Simulation summary

Crystal, Symmetry, System, Functional, Remark, Result
alpha-Al2O3, R-3c, "Mn on Al's site, charge -1, spin 5/2, about C3 symmetry", r2SCAN on HSE06 geometries, -, net spin on all the Al atoms 0.03 electrons; net spin on all the Mn atoms 4.53 electrons; net spin on all the O atoms 0.45 electrons
w-AlN, -, "C_{N}-Zr_{Al} associate, q = -1, S = 1/2, approximate Cs symmetry", PBEsol on HSE06 geometries, -, net spin on all the Al atoms 0.32 electrons; net spin on all the C atoms 0.03 electrons; net spin on all the N atoms 0.28 electrons; net spin on all the Zr atoms 0.37 electrons
wurtzite GaN, P63mc, "Al_{Ga}-F_{i} associate, q = 0, S = 1/2, approximate Cs symmetry", PBEsol on HSE06 geometries, this charge is never the stable one, net spin on all the Al atoms 0.00 electrons; net spin on all the F atoms 0.09 electrons; net spin on all the Ga atoms 0.01 electrons; net spin on all the N atoms 0.90 electrons
rutile TiO2, P42/mnm, "Al_{Ti}-F_{O} associate, charge state +1, total spin 1/2, approximate point group C1", PBEsol on HSE06 geometries, -, net spin on all the Al atoms 0.00 electrons; net spin on all the F atoms 0.00 electrons; net spin on all the O atoms 1.08 electrons; net spin on all the Ti atoms -0.08 electrons
HfO2, Pca21, "Al_{Hf}-N_{O} associate, charge state -1, total spin 1/2, O site with CN = 3 (avg. O–Hf 2.10 Å), point group ≈ C1", HSE06 hybrid DFT, the electron may be partly the host's own, net spin on all the Al atoms 0.00 electrons; net spin on all the Hf atoms -0.01 electrons; net spin on all the N atoms 0.87 electrons; net spin on all the O atoms 0.14 electrons